DFT results

According to HSE06 on r2SCAN+rVV10 geometries, perovskite CaTiO3 ((001) film at +2% biaxial strain, space group Pmn21) (remark: not checked against measurements) has a computed E_gap of 4.23 eV. At the PBEsol level, rutile TiO2 with 2 Al_Ti and 1 V_O per 16-f.u. cell (lowest arrangement found, (110) film at 0% biaxial strain, space group Cm) (remark: not checked against measurements; for one orientation of the dopants) shows a computed E_gap of 2.01 eV.